Computed values

Compound	Symmetry	Theory	Remark	Computed bandgap energy [eV]
orthorhombic InNd2Te	Cmcm	r2SCAN	4f levels left out	0.00
tetragonal VTi2O6	P4_2/mnm	HSE06	-	2.75
triclinic Hf2Ag3F14	P-1	HSE06	-	2.87
triclinic PdZn15O12S4	P1	HSE06	-	1.72
triclinic ordered BeSn0.125Si0.875As0.5P1.5	P1	HSE06	-	1.60
Mg2CdZnSe4	I-42m	DD-RSH-CAM with spin-orbit coupling	-	3.32
monoclinic CrMgO4	C2/m	DD-r²SCANH	-	5.16
orthorhombic In2SrS4	Pnma	HSE06 with spin-orbit coupling	-	2.39
monoclinic BaSiP2	C2/c	r²SCAN+rVV10	-	0.99
YIr2O6	P-31m	r2SCAN	-	0.37
trigonal SnCo3Ti2	P-3m1	r2SCAN	-	0.00
triclinic NiLa4Si5O18	P1	r²SCAN0	-	3.47
triclinic Ag9Ge2O11N	P1	r2SCAN	-	0.39
rhombohedral SrZrB2O6	R-3	HSE06	-	6.53
rhombohedral In2MgN2	R-3m	HSE06	-	1.11
trigonal InGeS3	P-31m	HSE06	-	1.91